First-principles data

When orthorhombic yttrium indium oxide (Y5In2O) [Pnma] is calculated with r2SCAN meta-GGA, the yttrium 4d density of states at the Fermi energy per eV per yttrium atom is 0.65, the indium 5s density of states at the Fermi energy per eV per indium atom is 0.007, the indium 5p density of states at the Fermi energy per eV per indium atom is 0.22 and the oxygen 2p density of states at the Fermi energy per eV per oxygen atom is 0.034.
We ran r2SCAN meta-GGA on Lu2FeGa8 [P4/mmm] and found that its single-crystal elastic constant C11 is 162 GPa, its single-crystal elastic constant C12 is 29.5 GPa, its single-crystal elastic constant C13 is 50.5 GPa, its single-crystal elastic constant C33 is 160 GPa, its single-crystal elastic constant C44 is 50.9 GPa and its single-crystal elastic constant C66 is 41.9 GPa.